## interstitial O near the interface of SiO2 on Si3N4, 1.5 Å into the amorphous Si3N4 from interface 2, bonded to 3 Si at charge +2, bonded to 2 Si at charge -2
HSE results
remark: one site in one model; includes a wider rearrangement of the stack; the defect moves or rebonds away from this site; its depth differs with its charge; this method missed its lab check
effective correlation energy U_eff at charge state 0: 2.07 eV

## F_i near the a-HfO2/a-InGa3Zn2O8 interface, 5.4 Å into the amorphous InGa3Zn2O8 from interface 1, bonded to 1 Ga at charge +1, bonded to 2 Zn at charge -1
HISS results
remark: one site in one model; includes a wider rearrangement of the stack; involves a charge at which the stack's own anions bond to each other; the defect moves or rebonds away from this site; the same calculation in HSE06 missed its lab check
effective correlation energy U_eff at charge state 0: -1.73 eV

## missing O atom near the interface of a SiO2 film on Ge(001), 2.8 Å into the amorphous SiO2 from interface 2, at a site bonded to 2 Si
TASK results
remark: one site in one model; not converged with the cell's size; the same calculation in HSE06 missed its lab check
effective correlation energy U_eff at charge state +1: -1.40 eV

## O interstitial near the SiO2–Si(110) interface, 1.7 Å into the Si from interface 1, bonded to 2 Si at charge 0, bonded to 2 Si at charge -2
HISS results
remark: one site in one model; its rebonding leaves an atom further out short of a bond; the defect moves or rebonds away from this site; its depth differs with its charge; the same calculation in HSE06 missed its lab check
effective correlation energy U_eff at charge state -1: -3.10 eV

## interstitial H near the interface of HfO2 on GaN(0001), 4.6 Å into the amorphous HfO2 from interface 2, the N face, (000-1), of GaN against HfO2, bonded to 1 O at charge +1, bonded to 3 Hf at charge -1
r²SCAN results
remark: one site in one model; the H stays a proton, with its electrons on the stack's own atoms; not converged with the cell's size; the same calculation in HSE06 missed its lab check
effective correlation energy U_eff at charge state 0: -1.92 eV

## O vacancy near the interface of Hf0.5Zr0.5O2/SiO2 on the (001) surface of Si, 2.1 Å into the amorphous SiO2 from interface 2, the first interface of SiO2 with Hf0.5Zr0.5O2, at a site bonded to 2 Si
TASK results
remark: one site in one model; includes a wider rearrangement of the stack; not converged with the cell's size; the same calculation in HSE06 missed its lab check
effective correlation energy U_eff at charge state +1: -0.51 eV

## N on O's site in amorphous In-Ga-Zn oxide (In:Ga:Zn = 1:1:4), mean over sites
HSE06 (relaxed in HSE06) results
remark: a learned potential made the glass; not checked against measurements, and a related check on crystals missed
defect correlation energy U_eff: 0.18 eV

## N vacancy near the SiO2/polar-GaN interfaces, 5.9 Å into the GaN from interface 2, the N face, (000-1), of GaN against SiO2, at a site bonded to 4 Ga
TASK results
remark: one site in one model; not converged with the cell's size; the same calculation in HSE06 missed its lab check
effective correlation energy U_eff at charge state +2: -0.16 eV

## C_Si near the SiO2/4H-SiC heterointerface, model 3 with both polar faces, 0.8 Å into the 4H-SiC from interface 1, the Si face, (0001), of 4H-SiC against SiO2, at a site bonded to 3 C + 1 O
TASK results
remark: one site in one model; its rebonding leaves an atom further out short of a bond; the same calculation in HSE06 missed its lab check
effective correlation energy U_eff at charge state +1: 0.06 eV

## self-trapped holes (a peroxide at charge +2) in amorphous In-Ga-Zn oxide (In:Ga:Zn = 2:3:1), on atoms within a few Å of an O site at the top of the valence band, originally bonded to Ga at 1.90 Å, Zn at 1.96 Å, In at 2.09 Å
HSE06 (relaxed in HSE06) results
remark: a learned potential made the glass; not checked against measurements, and a related check on crystals missed; one site in one model
defect correlation energy U_eff: -1.01 eV

## N on O's site near the interface of amorphous HfO2 on amorphous In3GaZn2O8, 0.5 Å into the amorphous HfO2 from interface 1, at a site bonded to 2 Hf + 1 In + 1 Zn
HSE results
remark: one site in one model; includes a wider rearrangement of the stack; not converged with the cell's size; this method missed its lab check
effective correlation energy U_eff at charge state +4: 1.03 eV
effective correlation energy U_eff at charge state +3: -1.33 eV
effective correlation energy U_eff at charge state +2: 0.49 eV
effective correlation energy U_eff at charge state +1: 0.48 eV

## interstitial Ga near the amorphous-SiO2-on-amorphous-InGaZnO4 interface (model 2), 0.9 Å into the amorphous InGaZnO4 from interface 2, bonded to 5 O at charge +3, bonded to 3 O + 1 Si at charge +1
HISS results
remark: one site in one model; includes a wider rearrangement of the stack; not converged with the cell's size; an unsure charge correction; its depth differs with its charge; the same calculation in HSE06 missed its lab check
effective correlation energy U_eff at charge state +2: -3.76 eV

## O_i near the o-Hf0.5Zr0.5O2(100)/a-SiO2 interface, 0.8 Å into the amorphous SiO2 from interface 2, bonded to 1 O + 1 Si at charge +2, bonded to 1 Hf + 2 Si at charge -2
HISS results
remark: one site in one model; includes a wider rearrangement of the stack; its rebonding leaves an atom further out short of a bond; the same calculation in HSE06 missed its lab check
effective correlation energy U_eff at charge state +1: 0.13 eV

## C_i near the a-Al2O3/a-InGaZn4O7 interface, 2.0 Å into the amorphous Al2O3 from interface 2, bonded to 1 Al + 2 O at charge +2, bonded to 2 Al + 1 O at charge 0
HISS results
remark: one site in one model; includes a wider rearrangement of the stack; not converged with the cell's size; the same calculation in HSE06 missed its lab check
effective correlation energy U_eff at charge state +1: -1.63 eV

## Ga replacing Hf near the interface of an amorphous HfO2 layer on amorphous InGaZn4O7, 1.0 Å into the amorphous HfO2 from interface 1, at a site bonded to 7 O
HSE results
remark: one site in one model; includes a wider rearrangement of the stack; involves a charge at which the stack's own anions bond to each other; not converged with the cell's size; this method missed its lab check
effective correlation energy U_eff at charge state 0: -1.84 eV

## molecular O2 interstitial defect in amorphous GaZnO (Ga/Zn = 5/1), at a site beside a void where it rests at charge 0 as a triplet O2 molecule, with O bonded to no metal, and O bonded to no metal
HISS results
remark: a learned potential made the glass; not checked against measurements, and a related check on crystals missed; one site in one model
defect correlation energy U_eff: 0.65 eV